First-principles data

At the GGA-PBEsol level, Cu4P4As7N in P1 shows a ΔEf of 0.11 eV per atom. According to GGA-PBEsol, Zn4SeTeS2 in Cm has a ΔEf of -0.62 eV per atom. According to r2SCAN+SOC, Y2Sb in P4/nmm (remark: doubtful: it includes the strain energy of another functional's geometry) has a ΔEf of -0.99 eV per atom. At the HSE level, Ba8Cu5AuZn2 in Fmm2 shows a ΔEf of -0.14 eV per atom. According to PET-MAD-S 1.6 (machine-learned potential), a nanosheet of Sn4Ge4Se5Te3 in Pm (1 layer) (remark: doubtful: it includes the strain energy of another functional's geometry) has a ΔEf of -0.19 eV per atom. At the MS-B86bl level, Fe6Co3Pt2Ni in P4mm (remark: doubtful: it includes the strain energy of another functional's geometry) shows a ΔEf of -0.16 eV per atom. According to vdW-DF-C09, MgZn3Ge2O8 in R-3m has a ΔEf of -1.90 eV per atom. According to SevenNet-l3i5 (machine-learned potential), TaCoP in Pnma has a ΔEf of -0.86 eV per atom.